DFT results

When trigonal LiHf2Cl6 in P-31m, No. 162 (under 1.5 GPa) is calculated with HISS, the calculated bandgap is 0.0 eV. When tetragonal Ru2NiAgAl2 in P4mm, No. 99 (under 5 GPa) is calculated with PET-MAD-S 1.6 (machine-learned potential), the V/N is 13 Å³ per atom. When monoclinic B2S2O9 in C2, No. 5 is calculated with r2SCAN+D3(BJ), the calculated min. direct gap is 8.034 eV. When rhombohedral AuSn2Bi in R-3m, No. 166 is calculated with PET-OMat-S (machine-learned potential), the formation enthalpy is 0.0 eV per atom. When tetragonal V4CrSi3 in I4/mcm, No. 140 is calculated with SevenNet-0 (machine-learned potential) (remark: without LO-TO splitting), the maximum zone-center phonon frequency (no LO-TO splitting) is 455 cm-1. When tetragonal V2GaS4 in I41/amd, No. 141 ([110] axis strained uniaxially by -2%) is calculated with PET-OMat-S (machine-learned potential), the strain energy per atom is 2.088 meV atom⁻¹ and the tension-positive uniaxial stress is -1.722 GPa. We ran DFT-PBEsol on tetragonal RuCu4Au4 in I4/mmm, No. 139 and found that its formation enthalpy is 0.1 eV per atom. When MgSiB4 in Pmmm is calculated with DFT-HSE06, the calculated bandgap is 0.0 eV. When orthorhombic Y2ZnN in Cmcm, No. 63 is calculated with PET-OMat-S (machine-learned potential), the G_VRH is 41.39 GPa, the modulus of elasticity (Hill average) is 106.3 GPa, the ν_H is 0.284, the isotropic aggregate V_P is 4.943 km/s, the polycrystalline shear wave velocity is 2.714 km/s and the elastic Debye temperature θ_D is 337.6 K. We ran LAK on rhombohedral HgMg4Se2Te3 in R3m, No. 160 ([11-20] axis strained uniaxially by -1.6%) and found that its calculated bandgap is 1.2 eV. We ran MS1 on tetragonal copper nitroprusside (FeCuC5N6O) ((110) in-plane biaxial strain of +1.6%) and found that its magnetic moment is 0.1 μ_B/atom. We ran DFT-r2SCAN on TiCo3Ni2 in Amm2 (remark: doubtful) and found that its magnetic moment is 0.8 μ_B/atom. We ran optPBE-vdW on rhombohedral Mn2Co4AlGe in R-3m, No. 166 and found that its formation enthalpy is -0.3 eV per atom. When trigonal W2V2S5Te3 in P3m1, No. 156 is calculated with HSE06+D3(BJ) (remark: doubtful: it includes the strain energy of another functional's geometry), the formation enthalpy is -0.7 eV per atom. We ran PET-OMat-S (machine-learned potential) on MgZn5Se2Te4 in P3m1 and found that its V/N is 28 Å³ per atom. We ran DFT-PBEsol on orthorhombic Ba2GaBi2 in Cmc21, No. 36 and found that its density of electronic states g(E) within roughly 0.2 eV on either side of the Fermi level is 0.381 states/eV per atom. We ran DFT-HSE06 on tetragonal InVO4 in I41/a, No. 88 (+4.5% [100]/[001] shear strain) and found that its effective mass of electrons is 1.02 m_0. We ran DFT-PBEsol on orthorhombic NbTa5Mo6 in Immm, No. 71 and found that its V/N is 16 Å³ per atom. When Ga2AlB2P5 in R3m (+2% uniaxial strain along [0001]) is calculated with PET-OMAD-S (machine-learned potential), the strain energy per atom is 4.351 meV atom⁻¹ and the tension-positive uniaxial stress is 4.156 GPa. We ran GW (G0W0@PBE) on rhombohedral ordered Al0.5Ga0.5 in R-3m, No. 166 and found that its density of electronic states g(E) within roughly 0.2 eV on either side of the Fermi level is 0.375 states/eV per atom and its mean Fermi speed is 14.58 10⁵ m/s. We ran EAM (force field) on orthorhombic Zr2Co2Ni in Immm, No. 71 ((001) in-plane biaxial strain of +0.8%) and found that its V/N is 15 Å³ per atom. When orthorhombic NbPt6Zn in Cmmm, No. 65 is calculated with PET-OMat-S (machine-learned potential), the V/N is 16 Å³ per atom. We ran DFT-HSE06 on W3MoO12 in I4mm (+1% biaxial strain in the (110) plane) and found that its calculated bandgap is 1.5 eV. When monoclinic Ge4SSe2Te in Pm, No. 6 (+1.5% [010]/[100] shear strain) is calculated with rev-vdW-DF2, the effective mass of electrons is 0.27 m_0. When tetragonal Ta4Mn in I4/m, No. 87 is calculated with DFT-PBEsol, the V/N is 16 Å³ per atom. When hexagonal Hf2ZrCr3N6 in P-62m, No. 189 is calculated with PET-OMat-S (machine-learned potential), the V/N is 10 Å³ per atom. We ran DFT-r2SCAN on cubic SiN2 in Pa-3, No. 205 ((001) in-plane biaxial strain of -1.2%) and found that its effective mass of electrons is 0.66 m_0. When Co4ZnAl3 in P4/mmm is calculated with DFT-PBEsol, the incompressibility is 193 GPa. When triclinic C10H8Br2Cl2N2Pt in P-1, No. 2 is calculated with rVV10, the formation enthalpy is -0.2 eV per atom. We ran DFT-PBEsol on scheelite LuVO4 (+1.5% [001]/[100] shear strain) and found that its hole eff. mass (directional harmonic avg.) is 1.998 m_0, its strain energy per atom is 0.473 meV atom⁻¹ and its stress in shear is 0.885 GPa. When monoclinic CoPt2Ni8 in C2/m, No. 12 ((010) in-plane biaxial strain of -0.5%) is calculated with DFT-PBEsol, the density of electronic states g(E) within roughly 0.4 eV on either side of the Fermi level is 1.378 states/eV per atom, the spin polarization around the Fermi energy is -57.08 %, the maximum spin magnetic moment on a single atom is 1.882 μ_B, the strain energy per atom is 0.478 meV atom⁻¹ and the average in-plane normal stress (+ tensile, − compressive) is -1.421 GPa. When monoclinic La2V2Si3 in C2/m, No. 12 is calculated with PET-OMat-S (machine-learned potential), the incompressibility is 64 GPa.